Simulation summary

Q: What does B2GP-PLYP-D3(BJ)//ωB97X-D3(BJ) give for the gas-phase ion-pair formation e⁻ + NiMe2(cod) → NiMe2⁻ + cod⁺ + e⁻ (cod: 1,5-cyclooctadiene) (remark: not checked against measurements; spin-contaminated)?
A: The E<sub>th</sub> (thermochemical, 0 K) is 9.15 eV.

Q: What does DD-RSH-CAM give for substitutional Ca on the Zr site in ordered Hf<sub>0.5</sub>Zr<sub>0.5</sub>O<sub>2</sub> (space group P2<sub>1</sub>, monoclinic) (an ordered alloy)?
A: The (−2/0) CTL above the VBM is 1.80 eV and the (−2/0) CTL below the CBM is 4.92 eV.